First-principles data

(100) orthorhombic TbAl4 surface (Imma) by r2SCAN meta-GGA => surface energy 1.2 J/m²
(001) tetragonal Bi3O2Se3 surface (I4/mmm) by r²SCAN+rVV10 => semilocal electron affinity 4.46 eV, semilocal ionisation energy 5.05 eV
rock salt HfN (Fm-3m), spin-paired calculation by r²SCAN+rVV10 => energy of formation -2.0 eV per atom [observed: HfN (Fm-3m): formation enthalpy = -374 kJ/mol (298 K)]
chalcopyrite LiInSe2 by HSE06 hybrid DFT => theoretical least direct gap 2.61 eV, theoretical band gap with spin-orbit coupling 2.49 eV [observed: LiInSe2 (Pna21): band gap = 2.83 eV (298 K); LiInSe2 (orthorhombic, Pna21): band gap = 2.86 eV (direct)]
monoclinic Ag2CdSnSeS3 (Cm) by HSE06 hybrid DFT => theoretical least direct gap 1.12 eV, theoretical band gap with spin-orbit coupling 1.12 eV
Nb5Pt3O (P63/mcm) by r2SCAN meta-GGA => bulk modulus 247 GPa
orthorhombic YZr2Ga (Cmcm) by r²SCAN+rVV10 => bulk modulus 76 GPa
triclinic Al7SbTe16O44 (P1) by r²SCANh => volume 14 Å³ per atom